Simulation summary

At the PBEsol level, YGaAlAs3 in C222_1, orthorhombic shows a conduction-band effective mass of 0.39 m_0.
At the r²SCAN+D3(BJ) level, Al2B3P4As in R3m, rhombohedral shows a conduction-band effective mass of 0.39 m_0.